First-principles data

| formula | system | method | remark | result |
|---|---|---|---|---|
| amorphous SiO2 with 4.1 OH per nm² | reaction [C11H19O2]* + RuO4 → [C11H19O2]O2RuO2* at a full inhibitor layer of 2,2,6,6-tetramethyl-3,5-heptanedione (enol) (bound by Hthd + OH* → C11H19O2* + H2O; 1.4 per nm²), less one molecule per cell,, 1.45 nm² cell, gas at 10 Pa | transition-state theory on HSE06-D3(BJ)//r2SCAN+rVV10 | not checked against measurements; an unconfirmed saddle; one patch of a glass that a learned potential made; the slab has a lower form; with estimated vibrations | Arrhenius parameter E_a for the rate constant from the adsorbed state at 250 °C 0.37 eV; common logarithm of the forward reaction rate coefficient (per second, from the adsorbed state) at 250 °C 8.2; log10 of the forward rate per site in s⁻¹ at 250 °C, ignoring the reverse reaction 1.7 |
| Ru(0001) (clean surface) | reaction Hf(OiPr)4 → C12H27HfO4* + H* (by C-H scission; Hf(OiPr)4 = tetraisopropoxohafnium) at a full inhibitor layer of (dimethylamino)trimethylsilane (bound by SiMe3(NMe2) → SiC5H14N* + ½ H2; 1.9 per nm²), less one molecule per cell,, 1.57 nm² cell, gas at 10 Pa | transition-state theory on optB88-vdW//r2SCAN+rVV10 | not checked against measurements; with estimated vibrations | Arrhenius parameter E_a for the rate constant from the adsorbed state at 250 °C 0.84 eV; common logarithm of the forward reaction rate coefficient (per second, from the adsorbed state) at 250 °C 5.0; log10 of the rate constant of the reverse reaction in s⁻¹ at 250 °C 6.1; log10 γ (γ = reaction probability per collision) at 250 °C 0.0 |
| amorphous WO3, OH coverage 4.1 nm⁻² (native WOx model) | reaction O-H* + Hf(NMe2)4 → O-Hf(NMe2)3* + HNMe2 (Hf(NMe2)4 = tetrakis(dimethylamido)hafnium) at a full inhibitor layer of acetic acid (bound by AcOH + OH* → C2H3O2* + H2O; 3.4 per nm²), 1.46 nm² cell, gas at 10 Pa | transition-state theory on r2SCAN+rVV10 | not checked against measurements; from a constrained structure, not a true saddle; may be too low, as electrons probably enter the slab's coarsely sampled conduction band; one patch of a glass that a learned potential made; the true top may be higher; with estimated vibrations | Arrhenius parameter E_a for the rate constant from the adsorbed state at 250 °C 0.72 eV; log10 of the forward prefactor in s⁻¹ at 250 °C, with the adsorbed state as the initial state 13.4; common logarithm of the forward reaction rate coefficient (per second, from the adsorbed state) at 250 °C 6.5; log10 of the rate constant of the reverse reaction in s⁻¹ at 250 °C 3.3; log10 γ (γ = reaction probability per collision) at 250 °C -2.9 |
| amorphous Si3N4 with 4.3 F and 4.3 NH per nm² | reaction F* + BuSH → SBu* + HF (BuSH = butanethiol), 1.16 nm² cell, gas at 10 Pa | transition-state theory on HSE06-D3(BJ)//r2SCAN+rVV10 | r2SCAN+rVV10 missed its lab check on sticking probabilities; its edge-sharing tetrahedra may be unusually reactive; one patch of a glass that a learned potential made; the slab has a lower form | Arrhenius parameter E_a for the rate constant from the adsorbed state at 250 °C 1.86 eV; common logarithm of the forward reaction rate coefficient (per second, from the adsorbed state) at 250 °C -6.7; log10 of the rate constant of the reverse reaction in s⁻¹ at 250 °C 2.9; log10 γ (γ = reaction probability per collision) at 250 °C -16.8 |
| Mo(110) (clean surface) | reaction Si(NCO)4 → Si(NCO)3* + NCO*, 1.12 nm² cell, gas at 10 Pa | transition-state theory on r2SCAN+rVV10 | this method missed its lab check on sticking probabilities | Arrhenius parameter E_a for the rate constant from the adsorbed state at 250 °C 0.94 eV; log10 of the forward prefactor in s⁻¹ at 250 °C, with the adsorbed state as the initial state 13.6; common logarithm of the forward reaction rate coefficient (per second, from the adsorbed state) at 250 °C 4.6; log10 of the rate constant of the reverse reaction in s⁻¹ at 250 °C 4.8; log10 of the forward rate per site in s⁻¹ at 250 °C, ignoring the reverse reaction 4.1 |
| TiN(111), with a full layer of NH in the places of the next N | reaction N-H* + MoO2Cl2 → N-MoO2Cl* + HCl, 0.93 nm² cell, gas at 10 Pa | transition-state theory on rev-vdW-DF2//r2SCAN+rVV10 | this method missed its lab check on sticking probabilities; crowded by its periodic images; the adsorbed molecule is an ion | Arrhenius parameter E_a for the rate constant from the adsorbed state at 250 °C 1.05 eV; common logarithm of the forward reaction rate coefficient (per second, from the adsorbed state) at 250 °C 1.2 |
| a-Al2O3 with a surface OH coverage of 7.2 per nm² | reaction Mo(CO)6 → Mo(CO)5* + CO at a full inhibitor layer of (dimethylamino)trimethylsilane (bound by SiMe3(NMe2) + H* → SiC3H9* + C2H7N; 2.7 per nm²), less one molecule per cell,, 1.11 nm² cell, gas at 10 Pa | transition-state theory on HSE06-D3(BJ)//r2SCAN+rVV10 | not checked against measurements; one patch of a glass that a learned potential made; the slab has a lower form; with estimated vibrations | Arrhenius parameter E_a for the rate constant from the adsorbed state at 250 °C 1.27 eV; common logarithm of the forward reaction rate coefficient (per second, from the adsorbed state) at 250 °C -0.9; log10 of the rate constant of the reverse reaction in s⁻¹ at 250 °C 4.4; log10 γ (γ = reaction probability per collision) at 250 °C -11.2 |
| Cu2O(100) with 5.6×10¹⁴ cm⁻² bridging OH (copper native oxide model) | reaction [C2H5O]* + HfCl4 → Cl* + [C2H5O]HfCl3 at a full inhibitor layer of ethanol (bound by EtOH + OH* → C2H5O* + H2O; 5.6 per nm²), 1.43 nm² cell, gas at 10 Pa | transition-state theory on optB88-vdW//r2SCAN+rVV10 | not checked against measurements; a higher saddle may lie on the way; an unconfirmed saddle; with estimated vibrations | Arrhenius parameter E_a for the rate constant from the adsorbed state at 250 °C 0.92 eV; common logarithm of the forward reaction rate coefficient (per second, from the adsorbed state) at 250 °C 3.7; log10 γ (γ = reaction probability per collision) at 250 °C -9.4 |
| amorphous HfO2 with 6.7 OH per nm² | reaction O-H* + HfCl4 → O-HfCl3* + HCl at a full inhibitor layer of 3-hexyne (bound by hexyne + H* → C6H11*; 2.5 per nm²), less one molecule per cell,, 1.19 nm² cell, gas at 10 Pa | transition-state theory on optB88-vdW//r2SCAN+rVV10 | not checked against measurements; one patch of a glass that a learned potential made; with estimated vibrations | Arrhenius parameter E_a for the rate constant from the adsorbed state at 250 °C 0.35 eV; common logarithm of the forward reaction rate coefficient (per second, from the adsorbed state) at 250 °C 9.7; log10 of the rate constant of the reverse reaction in s⁻¹ at 250 °C 7.3; Arrhenius activation energy for desorption of the gaseous product at 250 °C 0.50 eV; base-10 logarithm of the product desorption rate constant in s⁻¹ at 250 °C 9.5; log10 γ (γ = reaction probability per collision) at 250 °C 0.0 |
| bare W(110) | reaction Mo(CO)6 → Mo(CO)5* + CO* at a full inhibitor layer of iodoethane (bound by EtI → C2H4* + I* + ½ H2; 2.7 per nm²), 1.48 nm² cell, gas at 10 Pa | transition-state theory on r2SCAN+rVV10 | not checked against measurements; from a constrained structure, not a true saddle; the inhibitors move aside, over an unknown barrier; the top may be a constrained point on the way into the layer; with estimated vibrations | Arrhenius parameter E_a for the rate constant from the adsorbed state at 250 °C 0.41 eV; log10 of the forward prefactor in s⁻¹ at 250 °C, with the adsorbed state as the initial state 10.0; common logarithm of the forward reaction rate coefficient (per second, from the adsorbed state) at 250 °C 6.0; log10 of the rate constant of the reverse reaction in s⁻¹ at 250 °C 0.6; log10 of the forward rate per site in s⁻¹ at 250 °C, ignoring the reverse reaction -2.9 |
| a-Ta2O5 with a surface OH coverage of 4.7 per nm² | reaction O-H* + MoCl5 → O-MoCl4* + HCl at a full inhibitor layer of (dimethylamino)trimethylsilane (bound by SiMe3(NMe2) + H* → SiC3H9* + C2H7N; 3.9 per nm²), less one molecule per cell,, 1.27 nm² cell, gas at 10 Pa | transition-state theory on r2SCAN+rVV10 | not checked against measurements; from a constrained structure, not a true saddle; one patch of a glass that a learned potential made; the slab has a lower form; the true top may be higher; with estimated vibrations | Arrhenius parameter E_a for the rate constant from the adsorbed state at 400 °C 1.32 eV; log10 of the forward prefactor in s⁻¹ at 400 °C, with the adsorbed state as the initial state 12.4; common logarithm of the forward reaction rate coefficient (per second, from the adsorbed state) at 400 °C 2.5; log10 γ (γ = reaction probability per collision) at 400 °C -11.2 |
| Mo native oxide, modeled as a-MoO3 with 4.1 OH/nm² | reaction [C4H9O3P]H* + HfCl4 → [C4H9O3P]HfCl3* + HCl at a full inhibitor layer of butylphosphonic acid (bound by BuPO3H2 + OH* → PC4H10O3* + H2O; 3.4 per nm²), 1.46 nm² cell, gas at 10 Pa | transition-state theory on optB88-vdW//r2SCAN+rVV10 | not checked against measurements; a structure isn't fully relaxed; from a constrained structure, not a true saddle; one patch of a glass that a learned potential made; with estimated vibrations | Arrhenius parameter E_a for the rate constant from the adsorbed state at 250 °C 0.26 eV; common logarithm of the forward reaction rate coefficient (per second, from the adsorbed state) at 250 °C 10.6 |
| Cu(111) (clean surface) | reaction RuO4 → RuO3* + O* at a full inhibitor layer of HCOOH (bound by HCOOH → CHO2* + ½ H2; 6.7 per nm²), less one molecule per cell,, 1.48 nm² cell, gas at 10 Pa | transition-state theory on r2SCAN+rVV10 | not checked against measurements; from a constrained structure, not a true saddle; the inhibitors move aside, over an unknown barrier; with estimated vibrations | Arrhenius parameter E_a for the rate constant from the adsorbed state at 250 °C 0.85 eV; log10 of the forward prefactor in s⁻¹ at 250 °C, with the adsorbed state as the initial state 13.2; common logarithm of the forward reaction rate coefficient (per second, from the adsorbed state) at 250 °C 5.0; log10 of the rate constant of the reverse reaction in s⁻¹ at 250 °C 1.6; log10 of the forward rate per site in s⁻¹ at 250 °C, ignoring the reverse reaction 4.2 |
| a-TiO2 with a surface OH coverage of 4.1 per nm² | reaction O-H* + MoO2(acac)2 → O-MoO2(acac)* + Hacac (MoO2(acac)2 = bis(acetylacetonato)dioxomolybdenum), 1.46 nm² cell, gas at 10 Pa | transition-state theory on ωB97M-V//r2SCAN+rVV10 | r2SCAN+rVV10 missed its lab check on sticking probabilities; a lower path may exist; a lower, reacted state exists; one patch of a glass that a learned potential made; the saddle may be that of another motion; with estimated vibrations | Arrhenius parameter E_a for the rate constant from the adsorbed state at 250 °C 0.87 eV; common logarithm of the forward reaction rate coefficient (per second, from the adsorbed state) at 250 °C 4.6; log10 of the rate constant of the reverse reaction in s⁻¹ at 250 °C 5.8; log10 γ (γ = reaction probability per collision) at 250 °C -0.6 |
| Co(0001) (clean surface) | reaction hexyne → C6H9* + H* (by C-H scission; hexyne = 3-hexyne), 0.84 nm² cell, gas at 10 Pa | transition-state theory on rev-vdW-DF2//r2SCAN+rVV10 | this method missed its lab check on sticking probabilities | Arrhenius parameter E_a for the rate constant from the adsorbed state at 250 °C 0.39 eV; common logarithm of the forward reaction rate coefficient (per second, from the adsorbed state) at 250 °C 9.6; log10 of the rate constant of the reverse reaction in s⁻¹ at 250 °C 9.4; log10 γ (γ = reaction probability per collision) at 250 °C 0.0 |
| amorphous Si2N2O surface terminated with 1.7 NH2, 3.4 OH and 3.4 NH groups per nm² | reaction O-H* + SnCl4 → O-SnCl3* + HCl, 1.18 nm² cell, gas at 10 Pa | transition-state theory on r2SCAN+rVV10 | this method missed its lab check on sticking probabilities; its edge-sharing tetrahedra may be unusually reactive; one patch of a glass that a learned potential made; the slab has a lower form; with estimated vibrations | Arrhenius parameter E_a for the rate constant from the adsorbed state at 250 °C 0.86 eV; log10 of the forward prefactor in s⁻¹ at 250 °C, with the adsorbed state as the initial state 12.5; common logarithm of the forward reaction rate coefficient (per second, from the adsorbed state) at 250 °C 4.2; log10 of the rate constant of the reverse reaction in s⁻¹ at 250 °C 11.7; log10 γ (γ = reaction probability per collision) at 250 °C -2.1 |
| clean (010) surface of orthorhombic NiSi (Pnma, b < a and b < c) | reaction HfCl4 → HfCl3* + Cl* at a full inhibitor layer of (dimethylamino)trimethylsilane (bound by SiMe3(NMe2) → SiC5H14N* + ½ H2; 0.9 per nm²), 1.13 nm² cell, gas at 10 Pa | transition-state theory on optB88-vdW//r2SCAN+rVV10 | not checked against measurements; the slab has a lower form; with estimated vibrations | Arrhenius parameter E_a for the rate constant from the adsorbed state at 250 °C 0.46 eV; common logarithm of the forward reaction rate coefficient (per second, from the adsorbed state) at 250 °C 8.7; log10 of the rate constant of the reverse reaction in s⁻¹ at 250 °C 8.5; log10 of the forward rate per site in s⁻¹ at 250 °C, ignoring the reverse reaction 4.1 |
| Si(100)-(2×1), with one H on each dimer atom | reaction [C4H9O3P]H* + Ru(EtCp)2 → [C4H9O3P]Ru(EtCp)* + EtCpH (Ru(EtCp)2 = bis(ethylcyclopentadienyl)ruthenium) at a full inhibitor layer of butylphosphonic acid (bound by BuPO3H2 + H* → PC4H10O3* + H2; 5.1 per nm²), less one molecule per cell,, 1.18 nm² cell, gas at 10 Pa | transition-state theory on HSE06-D3(BJ)//r2SCAN+rVV10 | not checked against measurements; a higher saddle may lie on the way; with estimated vibrations | Arrhenius parameter E_a for the rate constant from the adsorbed state at 250 °C 4.35 eV; common logarithm of the forward reaction rate coefficient (per second, from the adsorbed state) at 250 °C -30.8; log10 of the rate constant of the reverse reaction in s⁻¹ at 250 °C -1.2; log10 γ (γ = reaction probability per collision) at 250 °C -43.0 |